Computed values

Q: What does r2SCAN meta-GGA give for tetragonal ZrPd2 (I4/mmm)?
A: The Drude plasma energy is 4.5 eV, the square root of the mean-square Fermi velocity is 0.48 ×10⁶ m/s, the logarithmic moment ω_ln of the Eliashberg function is 11 meV, the Allen–Dynes root-mean-square phonon frequency ω_2 is 15 meV, the λ⟨ω²⟩ is 64 meV² and the phonon energy at which the cumulative electron-phonon coupling λ(ω) reaches half its total is 13 meV.